Computed values

- cubic CuCd (#221): DFT (r2SCAN) D(E) averaged from about 0.2 eV below to about 0.2 eV above EF 0.249 states/eV per atom, average band velocity magnitude at EF 14.54 10⁵ m/s